DFT results

Crystal; Space group; Method; K0 [GPa]
tetragonal BaB2C2; P4/mbm, No. 127; PBEsol; 128
half-Heusler TiPtSn; -; r²SCAN; 151